DFT results

* monoclinic HfO2 (P21/c), Si on Hf's site next to interstitial F: HSE06 (remark: Si_Hf–F_i can rearrange into a lower defect; F_i can rearrange into a lower defect) pair binding energy (EF = Ev + Eg/2, positive means attraction) 0.84 eV
* α-Al2O3, copper at an interstitial site next to a magnesium-for-aluminum substitution: PBE0 (remark: Mg_Al–Cu_i(+2) can rearrange into a lower defect; Mg_Al–Cu_i can rearrange into a lower defect) pair binding energy (Mg(Al)^- + Cu(i)^3+ → (Mg(Al)–Cu(i))^2+, positive means attraction) 1.58 eV
* m-ZrO2, yttrium-for-zirconium substitution next to a strontium-for-zirconium substitution: PBE0 (remark: the host may rearrange around Sr_Zr–Y_Zr(-1); the host may rearrange around Sr_Zr(0)) pair binding energy (Sr(Zr)^0 + Y(Zr)^- → (Sr(Zr)–Y(Zr))^-, positive means attraction) 0.46 eV
* 4H-SiC (P63mc), As on Si's site next to Cl on C's site: HSE06 pair binding energy (EF = Ev + Eg/2, positive means attraction) 0.01 eV, pair binding energy (n-type limit, EF = Ec, positive means attraction) 1.42 eV, pair binding energy (neutral defects, positive means attraction) 1.72 eV
* β-Ga2O3, lithium-for-gallium substitution next to a beryllium-for-gallium substitution: r2SCAN (remark: the host may rearrange around Be_Ga–Li_Ga(+1)) pair binding energy (Be(Ga)^0 + Li(Ga)^+ → (Be(Ga)–Li(Ga))^+, positive means attraction) 0.36 eV
* hexagonal La2O3 (P-3m1), zirconium-for-lanthanum substitution next to an yttrium-for-lanthanum substitution: HSE06 (remark: a level of Zr_La(0) may be missing) pair binding energy (neutral defects, positive means attraction) 0.15 eV
* alpha-quartz SiO2 (P3221), gallium-for-silicon substitution next to a carbon-for-oxygen substitution: HSE06 (remark: C_O–Ga_Si can rearrange into a lower defect) pair binding energy (neutral defects, positive means attraction) 2.94 eV
* HfZrO4 (Pc), F on O's site next to a vacancy of Zr, an ordered alloy: r2SCAN (remark: F_O–v_Zr can rearrange into a lower defect; v_Zr can rearrange into a lower defect) pair binding energy (F(O)^+ + Va(Zr)^2- → (F(O)–Va(Zr))^-, positive means attraction) 1.05 eV, pair binding energy (F(O)^+ + Va(Zr)^4- → (F(O)–Va(Zr))^3-, positive means attraction) 1.55 eV
* rutile TiO2 (P42/mnm), vacant oxygen site next to a niobium-for-titanium substitution: HSE06 (remark: sensitive to the host's soft mode; Nb_Ti–v_O(+3) may not be converged) pair binding energy (Fermi level at the host's own trapped hole's level, positive means attraction) -0.22 eV, pair binding energy (EF = Ev + Eg/2, positive means attraction) -0.22 eV
* AlN, vacant nitrogen site next to a sulfur-for-nitrogen substitution: HSE06 (remark: S_N–v_N(+4) may not be converged) pair binding energy (p-type limit, EF = Ev, positive means attraction) -1.25 eV
* ZnO, sodium-for-zinc substitution next to a sodium-for-zinc substitution: r2SCAN (remark: a level of Na_Zn may be missing) pair binding energy (Na(Zn)^- + Na(Zn)^- → (Na(Zn)–Na(Zn))^2-, positive means attraction) -0.54 eV
* wurtzite GaN (P63mc), Cd on Ga's site next to Sn on Ga's site: HSE06 pair binding energy (Cd(Ga)^0 + Sn(Ga)^+ → (Cd(Ga)–Sn(Ga))^+, positive means attraction) 0.08 eV, pair binding energy (Cd(Ga)^- + Sn(Ga)^+ → (Cd(Ga)–Sn(Ga))^0, positive means attraction) 0.45 eV